Computed values

With r2SCAN, we obtain for KHgF₃ in Pm3̄m a mean electron effective mass of 0.38 electron masses. Calculations on La₂MgCoZn in P4/mmm with r2SCAN yield a net magnetic moment of 0.0 μB per atom. With r2SCAN, we obtain for La₃Pd₄Ga₂ in C2/m a states at the Fermi level of 0.59 per eV per atom. Calculations on CeAm₂Po₃ in Immm with r2SCAN+rVV10 yield a volume of 36 Å³ per atom. Calculations on K₂UBrCl₆ in P1 with r2SCAN+U yield a sizes of spin moments (with spin-orbit coupling, U) of 1.03 μB and a net spin moment (with spin-orbit coupling) of 0.93 μB per formula unit. Calculations on CaNiF₄ in C2/c with r2SCAN+U yield a nearest neighbours (Ni–F) of 1.96 Å and a nearest neighbours (Ca–F) of 2.25 Å. Calculations on K3Na3VBr8 in R-3m with r2SCAN+U+rVV10 yield a calculated band gap of 3.1 eV. Calculations on orthorhombic Ti₃Sn with r2SCAN yield an elastic constant (C11) of 179 GPa, an elastic constant (C12) of 82.4 GPa, an elastic constant (C13) of 78.1 GPa, an elastic constant (C22) of 200 GPa, an elastic constant (C23) of 64.3 GPa and an elastic constant (C33) of 224 GPa. With r2SCAN, we obtain for MgIn₆Sn₂ in P3̄m1 a formation energy of 0.0 eV per atom. Calculations on La₃ZnN in R3̄c with r2SCAN+rVV10 yield a volume of 26 Å³ per atom. With r2SCAN, we obtain for Rh₄IrZn₅ in P4/mmm a states at the Fermi level per eV per atom of its element (Rh 4d) of 0.75, a states at the Fermi level per eV per atom of its element (Ir 5d) of 1.15 and a states at the Fermi level per eV per atom of its element (Zn 3d) of 0.027. With r2SCAN, we obtain for MgAuIn in P6̄2m a field gradient Vzz (Mg) of -0.93 ×10²¹ V/m², a field gradient's asymmetry (Mg) of 0.64, a quadrupole coupling size (Mg) of 4.46 MHz, a highest NQR line (Mg) of 1.25 MHz, a field gradient Vzz (In) of -5.40 ×10²¹ V/m² and a field gradient's asymmetry (In) of 0.51.